DFT results

ScBiO3 [Cc], at 5 GPa by DFT-r2SCAN => theoretical band gap 3.0 eV